First-principles data

C15 TaV$_{2}$ in Fd-3m by BEEF-vdW => density of states N(E) averaged over approximately E$_{F}$ ± 0.4 eV 1.436 states/eV per atom
orthorhombic La$_{5}$Ni$_{2}$Sb in Fmmm, Sn-on-Sb substitution, 1 out of 4 by r2SCAN => density of states N(E) averaged over approximately E$_{F}$ ± 0.4 eV 1.100 states/eV per atom
hexagonal YAuSi in P6$_{3}$/mmc by PBEsol => density of states N(E) averaged over approximately E$_{F}$ ± 0.4 eV 0.453 states/eV per atom
tetragonal ordered W$_{1.5}$Mo$_{1.5}$Ni in P4mm, neutral vacant W site (next to 4 Mo, 4 Ni and 4 W), periodic cell with 32 atoms by PBEsol => density of states N(E) averaged over approximately E$_{F}$ ± 0.4 eV 0.901 states/eV per atom
orthorhombic TiMo$_{2}$NbS$_{8}$ in Imm2, neutral vacant Mo site, periodic cell with 24 atoms by r2SCAN+D3(BJ) (remark: doubtful: the cell, or its vacuum, may be too small for this result) => density of states N(E) averaged over approximately E$_{F}$ ± 0.4 eV 0.348 states/eV per atom, spin polarisation near the Fermi level 10.32 %, cell spin magnetic moment 2.584 μB
cubic Mn$_{3}$Ge in Fm-3m by r2SCAN+rVV10 (remark: doubtful: the cells may be in different spin or electronic states, so their differences needn't come from the stated change) => density of states N(E) averaged over approximately E$_{F}$ ± 0.4 eV 0.842 states/eV per atom, spin polarisation near the Fermi level -46.06 %, maximum local spin moment 3.575 μB [expt.: Mn3Ge (D0_19, P63/mmc): ordered moment = 2.4 μB (for Mn, 77 K, composition Mn3.4Ge)]
rhombohedral Mo$_{2}$CoNiSi$_{2}$ in R3m by vdW-DF2 => density of states N(E) averaged over approximately E$_{F}$ ± 0.4 eV 1.076 states/eV per atom
Pt3Ni5Ge3Si5 in Cm, Ag substituting for Ni (next to 3 Ge, 3 Ni, 1 Pt and 3 Si), 1 in 10 by r2SCAN+rVV10 => density of states N(E) averaged over approximately E$_{F}$ ± 0.4 eV 0.312 states/eV per atom